Crystal	Space group	Method	Result	experimental value
Hf3Au4Sn4	I-42m, tetragonal	r2SCAN	crystallographic density Dx 11.32 g/cm3; E_compound − E_competing phases -35 meV atom⁻¹; cohesive energy 4.60 eV/atom	-
CuGe2Si4As3	Imm2, orthorhombic	HSE06	crystallographic density Dx 4.32 g/cm3; E_compound − E_competing phases 37 meV atom⁻¹	-
BeCo2N2	Pm, monoclinic	r2SCAN	crystallographic density Dx 5.75 g/cm3; E_compound − E_competing phases 376 meV atom⁻¹; cohesive energy 4.60 eV/atom	-
BeW6O12	P1, triclinic	r2SCAN	crystallographic density Dx 8.80 g/cm3; E_compound − E_competing phases 39 meV atom⁻¹; cohesive energy 6.61 eV/atom	-
La2ZrTiO4N2	Pc	r2SCAN	crystallographic density Dx 6.35 g/cm3; E_compound − E_competing phases 23 meV atom⁻¹; cohesive energy 6.93 eV/atom	-
Na8CdPdSc4O12	P-1, triclinic	r2SCAN+rVV10	crystallographic density Dx 4.01 g/cm3; E_compound − E_competing phases 31 meV atom⁻¹; cohesive energy 4.96 eV/atom	-
SrLa4Pb2GeBi	C2/m, monoclinic	r2SCAN	crystallographic density Dx 7.31 g/cm3; E_compound − E_competing phases 60 meV atom⁻¹; cohesive energy 4.16 eV/atom; density of states at the Fermi level 0.33 per eV per atom	-
CdZnSb4	F222, orthorhombic	r2SCAN+rVV10	crystallographic density Dx 6.30 g/cm3; E_compound − E_competing phases 45 meV atom⁻¹; cohesive energy 2.38 eV/atom	-
Sr3MnV2O8	Pmc21, orthorhombic	r2SCAN	crystallographic density Dx 5.19 g/cm3; E_compound − E_competing phases 44 meV atom⁻¹; cohesive energy 5.76 eV/atom; density of states at the Fermi level 0.16 per eV per atom	-
HfGeTe	P4/nmm, tetragonal	r2SCAN+D4	crystallographic density Dx 9.88 g/cm3; E_compound − E_competing phases 22 meV atom⁻¹; density of states at the Fermi level 0.12 per eV per atom	density = 9.88 g/cm³ (tetragonal, X-ray density)
Hf3V4N8	P63/mmc	r2SCAN	crystallographic density Dx 9.21 g/cm3; E_compound − E_competing phases 137 meV atom⁻¹; cohesive energy 6.53 eV/atom	-
Ga4Ge3SiSe4	P-3m1, trigonal	r2SCAN+D4	crystallographic density Dx 4.87 g/cm3; E_compound − E_competing phases 7 meV atom⁻¹	-
SrLa3LuSi3O13	P21, monoclinic	r2SCAN	crystallographic density Dx 5.69 g/cm3; E_compound − E_competing phases 10 meV atom⁻¹; cohesive energy 6.83 eV/atom	-
Zn4ZrTi3N8	Cm, monoclinic	r2SCANh	crystallographic density Dx 5.73 g/cm3	-
SrCaAlGeO6	F-43m, cubic	r2SCAN+rVV10	crystallographic density Dx 5.07 g/cm3; E_compound − E_competing phases 93 meV atom⁻¹; cohesive energy 5.65 eV/atom; density of states at the Fermi level 0.40 per eV per atom	-
Pt2OS	P-4m2, tetragonal	r2SCAN	crystallographic density Dx 11.76 g/cm3; E_compound − E_competing phases 41 meV atom⁻¹; cohesive energy 4.82 eV/atom	-
Cu3NbO4	I-42m	r2SCAN+U	crystallographic density Dx 5.71 g/cm3; E_compound − E_competing phases 135 meV atom⁻¹	-
Na4PdAu3	Im-3m, cubic	r2SCAN	crystallographic density Dx 8.28 g/cm3; E_compound − E_competing phases 152 meV atom⁻¹; cohesive energy 2.51 eV/atom; density of states at the Fermi level 0.22 per eV per atom	-
Na2MgNb4O8	P2/m, monoclinic	r2SCAN	crystallographic density Dx 5.74 g/cm3; cohesive energy 6.08 eV/atom	-
Zr4BeB7	Cmm2, orthorhombic	r2SCAN	crystallographic density Dx 5.87 g/cm3; E_compound − E_competing phases 3 meV atom⁻¹; cohesive energy 6.80 eV/atom; density of states at the Fermi level 0.15 per eV per atom	-
Sr3NdGe4O12	Im-3m	r2SCAN+rVV10	crystallographic density Dx 6.53 g/cm3; E_compound − E_competing phases 76 meV atom⁻¹; density of states at the Fermi level 0.04 per eV per atom	-
KLiMgSbP	P4/nmm	rev-vdW-DF2	crystallographic density Dx 3.19 g/cm3; E_compound − E_competing phases 36 meV atom⁻¹; density of states at the Fermi level 0.14 per eV per atom	-
YTa2O5N	Pc, monoclinic	r2SCAN	crystallographic density Dx 8.20 g/cm3; cohesive energy 7.39 eV/atom	-
Be4S5	C2/c, monoclinic	r2SCAN	crystallographic density Dx 2.37 g/cm3; E_compound − E_competing phases 106 meV atom⁻¹; cohesive energy 4.31 eV/atom	-
Ga2GeO5	Pnma, orthorhombic	r2SCAN	crystallographic density Dx 5.10 g/cm3; E_compound − E_competing phases 33 meV atom⁻¹; cohesive energy 4.92 eV/atom	Ga2GeO5 (Pnnm): density = 4.98 g/cm³
Cu2TiO3	Pmmn, orthorhombic	r2SCAN+U+rVV10	crystallographic density Dx 5.96 g/cm3; E_compound − E_competing phases 157 meV atom⁻¹	-
MgSe	P63/mmc	r2SCAN+rVV10	crystallographic density Dx 4.22 g/cm3; E_compound − E_competing phases -716 meV atom⁻¹; cohesive energy 3.73 eV/atom	MgSe (phase not stated): density = 4.21 g/cm³, cohesive energy = 662 kJ/mol (heats of formation)
KAg3Au2	P6/mmm	r2SCAN	crystallographic density Dx 9.65 g/cm3; E_compound − E_competing phases 34 meV atom⁻¹; cohesive energy 2.86 eV/atom; density of states at the Fermi level 0.23 per eV per atom	-
Sc3Zr2N5	I4/mmm	r2SCAN+rVV10	crystallographic density Dx 5.56 g/cm3; E_compound − E_competing phases 1 meV atom⁻¹; cohesive energy 7.07 eV/atom; density of states at the Fermi level 0.19 per eV per atom	-
Ti4Nb3Al	Im-3m, cubic	r2SCAN	crystallographic density Dx 5.96 g/cm3; E_compound − E_competing phases 82 meV atom⁻¹; cohesive energy 5.25 eV/atom; density of states at the Fermi level 1.35 per eV per atom	-
ZrNbC2	P-3m1, trigonal	r2SCAN	crystallographic density Dx 7.13 g/cm3; E_compound − E_competing phases 27 meV atom⁻¹; cohesive energy 7.66 eV/atom; density of states at the Fermi level 0.23 per eV per atom	-
W5Si3	I4/mcm, tetragonal	r2SCAN	crystallographic density Dx 14.38 g/cm3; E_compound − E_competing phases 175 meV atom⁻¹; cohesive energy 6.73 eV/atom; density of states at the Fermi level 0.68 per eV per atom	density = 14.54 g/cm³ (W5Si3 type)